| Formula | Space group | Case | Method | Remark | Result |
|---|---|---|---|---|---|
| LuBiO4 | P2/c | (001) facet, 10.8 Å thick layer | r2SCAN meta-GGA | - | ionization potential 7.56 eV |
| BaCa2Mg2In2 | R-3m | (11-20) facet, 12.7 Å thick layer | MS-B86bl | - | average DOS within approximately ±0.2 eV of the Fermi level 0.800 states/eV per atom |
| SrCo2N2 | I4/mcm | - | r2SCAN meta-GGA | - | lattice parameter a 6.000 Å; length of lattice vector c 8.311 Å |
| IrIn2BiO8 | Cmmm | - | HSE06 hybrid DFT | not the ground state | calculated band gap 1.40 eV |
| NbW3S8 | Pm | nanosheet, 1 monolayer | rev-vdW-DF2 | doubtful: it includes the strain energy of another functional's geometry | formation energy per atom -1.02 eV/atom |
| cinnabar-type HgSe | P3221 | Pb substituting for Hg, 1 in 12 | PET-OMat-S (machine-learned potential) | doubtful: it includes the strain energy of another functional's geometry | energy of substitution -0.35 eV |
| Ca2Ni3GaSi4 | P-4m2 | - | r2SCAN+SOC | - | average DOS within approximately ±0.4 eV of the Fermi level 0.382 states/eV per atom |
| TiMoReS6 | Cm | nanosheet, thickness of 2 layers | r2SCAN+D3(BJ) | - | mean nearest-neighbour distance 2.386 Å; thickness t measured between outermost atomic centres 9.127 Å; mean layer spacing 6.061 Å |